Simulation summary

Crystal & System & Method & Remark & Pseudocubic lattice parameter, shortest axis [Å] & Second-longest pseudocubic lattice parameter [Å] & Long-axis lattice parameter of the pseudocubic cell [Å] \\
\hline
tetragonal (P42/nmc) Hf0.5Zr0.5O2:Al with Al at a cation-site fraction of 6.25% and compensating V_O at an O-site fraction of 1.56% & epitaxially strained to the (111) plane of the polar phase at -2% biaxial strain, in its own lowest-energy orientation, single Hf15Zr15Al2O63 SQS & PBEsol & not checked against measurements; the tetragonal cell is distorted, and is tetragonal only on average & 5.069 & 5.085 & 5.206 \\
P42/nmc Hf0.5Zr0.5O2 containing 6.25 cation% Al, 3.12 cation% Ge and compensating vacancies on 1.56% of O sites & cell and ions relaxed to zero stress, single Zr15Hf14Al2GeO63 SQS cell & r2SCAN & not checked against measurements; the tetragonal cell is distorted, and is tetragonal only on average & 5.058 & 5.068 & 5.214 \\
monoclinic ZrO2 (P21/c) alloyed with Ce at 6.25% of the metal sites & epitaxially strained to the (111) plane of the polar phase at +2% biaxial strain, in its own lowest-energy orientation, single Zr30Ce2O64 SQS & PBEsol & not checked against measurements & 4.988 & 5.139 & 5.355 \\
antipolar orthorhombic (Pbca) Hf0.5Zr0.5O2 with Ti on 6.25% of the cation sites & clamped to the polar phase's (001) plane at 0% biaxial strain, in its own lowest orientation, one quasi-random Hf15Zr15Ti2O64 cell & PBEsol & not checked against measurements & 4.989 & 5.014 & 5.234 \\
t-phase Hf0.5Zr0.5O2 (space group P42/nmc) with 6.25 cation% Y and 6.25 cation% Ta & epitaxially strained to the (001) plane of the polar phase at 0% biaxial strain, in its own lowest-energy orientation, single Hf14Zr14Y2Ta2O64 SQS & PBEsol & not checked against measurements & 5.044 & 5.068 & 5.247 \\
monoclinic ZrO2 (P21/c) alloyed with Ti at 12.5% of the metal sites & epitaxially strained to the (111) plane of the polar phase at -2% biaxial strain, in its own lowest-energy orientation, single Zr28Ti4O64 SQS & r2SCAN & not checked against measurements; the monoclinic phase is strongly distorted & 5.051 & 5.148 & 5.369 \\
tetragonal P42/nmc HfO2 with C substituting 6.25% of the cations & cell and ions relaxed to zero stress, single Hf30C2O64 SQS cell & PBEsol & not checked against measurements; the tetragonal cell is distorted, and is tetragonal only on average & 5.044 & 5.083 & 5.174 \\
monoclinic (P21/c) ZrO2 with Ge on 12.5% of the cation sites, with the dopants filling adjacent cation planes in turn, normal to the polar phase's b axis & stress-free, Zr28Ge4O64 cell & r2SCAN+rVV10 & not checked against measurements; the monoclinic phase is strongly distorted & 5.086 & 5.116 & 5.361 \\
Lu,Ta co-doped antipolar orthorhombic Pbca HfO2 with 12.5% Lu and 12.5% Ta on the cation sites & cell and ions relaxed to zero stress, single Hf24Lu4Ta4O64 SQS cell & r2SCAN & not checked against measurements & 5.012 & 5.073 & 5.231 \\
tetragonal (P42/nmc) ZrO2 with Si on 6.25% of the cation sites, the dopants occupying adjacent cation planes in turn, normal to the c axis of the polar phase & variable-cell relaxation to zero stress, Zr30Si2O64 supercell & r2SCAN+rVV10 & not checked against measurements & 5.060 & 5.068 & 5.192 \\
monoclinic (P21/c) Hf0.75Zr0.25O2 with Sr on 6.25% of the cation sites and compensating vacancies on 3.12% of the O sites & stress-free, one quasi-random Hf23Zr7Sr2O62 cell & PBEsol & not checked against measurements & 5.113 & 5.222 & 5.292 \\
P21/c Hf0.5Zr0.5O2 with 12.5% of the cations replaced by Y, charge-balanced by O vacancies at 3.12% site concentration & epitaxially strained to the (001) plane of the polar phase at +2% biaxial strain, in its own lowest-energy orientation, single Hf14Zr14Y4O62 SQS & LDA & not checked against measurements & 5.125 & 5.137 & 5.299 \\
La,F-codoped t-ZrO2 (P42/nmc) with 6.25% La on the cation sublattice and 3.12% F on the anion sublattice & cell and ions relaxed to zero stress, single Zr30La2O62F2 SQS cell & PBEsol & not checked against measurements & 5.106 & 5.124 & 5.212 \\
antipolar orthorhombic (Pbca) Hf0.5Zr0.5O2 with Si on 6.25% of the cation sites & clamped to the polar phase's (111) plane at -2% biaxial strain, in its own lowest orientation, one quasi-random Hf15Zr15Si2O64 cell & LDA & not checked against measurements & 4.923 & 4.978 & 5.132 \\
P21/c ZrO2 with 3.12% of the cations replaced by Ca, charge-balanced by O vacancies at 1.56% site concentration & epitaxially strained to the (001) plane of the polar phase at +3% biaxial strain, in its own lowest-energy orientation, single Zr31CaO63 SQS & PBEsol & not checked against measurements & 5.116 & 5.206 & 5.417 \\
Si-doped antipolar o-Hf0.5Zr0.5O2 (Pbca) with Si on 6.25% of cation sites and 3.12% of O sites vacant without charge compensation & cell and ions relaxed to zero stress, single Hf15Zr15Si2O62 SQS cell & r2SCAN+rVV10 & not checked against measurements & 5.002 & 5.062 & 5.217 \\
P42/nmc ZrO2 containing 3.12 cation% Gd, 3.12 cation% Ga and compensating vacancies on 1.56% of O sites & cell and ions relaxed to zero stress, single Zr30GdGaO63 SQS cell & HSE06 & not checked against measurements & 5.083 & 5.086 & 5.194 \\
tetragonal (P42/nmc) HfO2 with Al on 3.12% of the cation sites and F on 1.56% of the anion sites & stress-free, one quasi-random Hf31AlO63F cell & r2SCAN+rVV10 & not checked against measurements; the tetragonal cell is distorted, and is tetragonal only on average & 5.048 & 5.069 & 5.192 \\
t-phase HfO2 (space group P42/nmc) with 3.12 cation% In and 3.12 cation% Ta & cell and ions relaxed to zero stress, single Hf30InTaO64 SQS cell & r2SCAN & not checked against measurements; the tetragonal cell has distorted in this method & 5.065 & 5.091 & 5.201 \\
La,Nb co-doped antipolar orthorhombic Pbca ZrO2 with 6.25% La and 6.25% Nb on the cation sites & cell and ions relaxed to zero stress, single Zr28La2Nb2O64 SQS cell & r2SCAN & not checked against measurements & 5.081 & 5.130 & 5.286 \\
La-Ta co-doped Pbcn HfO2 (6.25 cat.% La, 6.25 cat.% Ta) & cell and ions relaxed to zero stress, single Hf28La2Ta2O64 SQS cell & r2SCAN & not checked against measurements & 4.950 & 5.239 & 5.750 \\
P21/c HfO2 with 6.25% of the cations replaced by Cr, charge-balanced by O vacancies at 1.56% site concentration & cell and ions relaxed to zero stress, single Hf30Cr2O63 SQS cell & LDA & not checked against measurements & 5.044 & 5.109 & 5.225 \\
P21/c HfO2 with 12.5% of the cations replaced by B, charge-balanced by O vacancies at 3.12% site concentration & cell and ions relaxed to zero stress, single Hf28B4O62 SQS cell & r2SCAN & not checked against measurements & 5.125 & 5.139 & 5.280 \\
antipolar orthorhombic (Pbca) ZrO2 with Sr on 6.25% of the cation sites and compensating vacancies on 3.12% of the O sites, with the dopants filling adjacent cation planes in turn, normal to the polar phase's b axis & variable-cell relaxation to zero stress, Zr30Sr2O62 supercell & r2SCAN & not checked against measurements & 5.061 & 5.155 & 5.302 \\
antipolar orthorhombic (Pbca) ZrO2 with Ge on 6.25% of the cation sites and uncompensated vacancies on 3.12% of the O sites & stress-free, one quasi-random Zr30Ge2O62 cell & r2SCAN & not checked against measurements & 5.037 & 5.121 & 5.284 \\
tetragonal (P42/nmc) HfO2:Cd with Cd at a cation-site fraction of 3.12% and compensating V_O at an O-site fraction of 1.56% & cell and ions relaxed to zero stress, single Hf31CdO63 SQS cell & HSE06 & not checked against measurements; the tetragonal cell is distorted, and is tetragonal only on average & 5.071 & 5.086 & 5.204 \\
tetragonal (P42/nmc) ZrO2:Y with Y at a cation-site fraction of 6.25% and compensating V_O at an O-site fraction of 1.56% & epitaxially strained to the (111) plane of the polar phase at -2% biaxial strain, in its own lowest-energy orientation, single Zr30Y2O63 SQS & LDA & not checked against measurements & 5.020 & 5.031 & 5.096 \\
Sc,F-codoped t-ZrO2 (P42/nmc) with 6.25% Sc on the cation sublattice and 3.12% F on the anion sublattice & cell and ions relaxed to zero stress, single Zr30Sc2O62F2 SQS cell & r2SCAN+rVV10 & not checked against measurements & 5.083 & 5.083 & 5.200 \\
antipolar orthorhombic (Pbca) HfO2 with Lu on 18.8% of the cation sites and compensating vacancies on 4.69% of the O sites & stress-free, one quasi-random Hf26Lu6O61 cell & r2SCAN & not checked against measurements & 5.072 & 5.120 & 5.204 \\
monoclinic (P21/c) ZrO2 with Gd on 3.12% of the cation sites and Ta on 3.12% of the cation sites & stress-free, one quasi-random Zr30GdTaO64 cell & LDA & not checked against measurements & 5.090 & 5.188 & 5.239 \\
monoclinic (P21/c) HfO2 with uncompensated vacancies on 1.56% of the O sites & clamped to the polar phase's (001) plane at 0% biaxial strain, in its own lowest orientation, Hf32O63 cell & r2SCAN & not checked against measurements & 5.029 & 5.244 & 5.266 \\
tetragonal (P42/nmc) Hf0.5Zr0.5O2:Ba with Ba at a cation-site fraction of 9.38% and compensating V_O at an O-site fraction of 4.69% & cell and ions relaxed to zero stress, single Zr15Hf14Ba3O61 SQS cell & PBEsol & not checked against measurements; the tetragonal cell is distorted, and is tetragonal only on average & 5.151 & 5.153 & 5.155 \\